Computed values

Sn2Si6C7Ge (space group Cm) by r²SCAN -> density of states within about 0.4 eV of the Fermi level 0.060 states/eV per atom
Pd₈AuSn₂ (space group C2/m) by SOGGA -> density of states within about 0.4 eV of the Fermi level 0.516 states/eV per atom
Ni₂InSn (space group Pmm2) by AM05 -> density of states within about 0.4 eV of the Fermi level 0.515 states/eV per atom
TaWS₃Se (space group Pm), Te dopant on a S site (Te_S) (site 6 of 6), 1 in 12 by r²SCAN (remark: doubtful: the cells may differ in a second way, such as a distortion that only some of them made, so their differences needn't come from the stated change) -> density of states within about 0.4 eV of the Fermi level 0.395 states/eV per atom
Ti₃Ni₂Au₃ (space group P6̄2m) by r²SCAN (remark: doubtful: the average over energy may be far from the value at the Fermi level itself, and can even change the other way) -> density of states within about 0.4 eV of the Fermi level 0.789 states/eV per atom
FeCuGe₄ (space group Fmmm) by MS2 -> density of states within about 0.4 eV of the Fermi level 0.373 states/eV per atom
RuCo5 (space group P-3m1) by r²SCAN -> density of states within about 0.4 eV of the Fermi level 0.858 states/eV per atom, spin polarisation near the Fermi level -51.63 %, largest spin moment on one atom 1.918 μB
RuCo₄Cu₉ (space group P6̄m2), Ag dopant on a Cu site (Ag_Cu) (site 4 of 5), 11.1% Ag by HSE06 -> density of states within about 0.4 eV of the Fermi level 0.391 states/eV per atom, spin polarisation near the Fermi level -34.45 %, net spin moment of the cell 9.173 μB, largest spin moment on one atom 2.224 μB